| Formula | Space group | Case | Functional | Remark | Net spin moment of the cell [μB] | Largest spin moment on one atom [μB] |
|---|---|---|---|---|---|---|
| Ga2AlN3 | Immm | titanium incorporated on the gallium sublattice (Ti_Ga), 1 of 10 replaced | mBJ | - | 1 | 0.841 |
| GaAlO3 | R-3 | Hg substituting for Ga, 1 in 8 | PBEsol | - | 1 | 0.183 |
| Ge2Si3 | C2/m | neutral vacancy on the germanium sublattice (V_Ge) (next to 1 Ge and 3 Si), 30-atom supercell | mBJ | - | 0.057 | 0.010 |
| BaSrZrTiO6 | P42/m | V substituting for Zr, 1 in 4 | r2SCAN | - | 1 | 0.748 |
| GeCrTe3 | - | neutral vacancy on the tellurium sublattice (V_Te) in a sheet, 30-atom supercell | PBEsol | - | 18 | 2.919 |
| ZrTiS4 | P2_1/m | neutral vacancy on the sulfur sublattice (V_S) (next to 1 Ti and 2 Zr), 24-atom supercell | SCAN | doubtful: the moment doesn't fit the electron count, so bands are partly filled on this k-mesh | 0.963 | 0.419 |
| CdZnO2 | P3m1 | neutral vacancy on the zinc sublattice (V_Zn) (site 2 of 2), 32-atom supercell | PBEsol+D3 | - | 1.924 | 0.367 |
| In5PAs4 | Cm | neutral vacancy on the indium sublattice (V_In) (site 1 of 5), 30-atom supercell | r2SCAN | doubtful: the moment doesn't fit the electron count, so bands are partly filled on this k-mesh | 1.228 | 0.181 |